First-principles data

clean (110) facet of rutile-structured TiO2, reaction Ti* + TaF5(g) → [1 Ta in Ti's place, with 1 F adsorbed]* + TiF4(g) at a top Ti atom (originally bonded to 5 O), 1.15 nm² surface cell; RPBE//r2SCAN+rVV10 (remark: not checked against measurements; sensitive to the slab's thickness); reaction energy of the conversion: -0.39 eV
bare (0001) surface of hexagonal La2O3, reaction La* + WCl6(g) → [1 W in La's place, with 3 Cl adsorbed]* + LaCl3(g) at a top La atom (originally bonded to 6 O), 1.20 nm² surface cell; HSE06-D3(BJ)//r2SCAN+rVV10 (remark: not checked against measurements); reaction energy of the conversion: -6.35 eV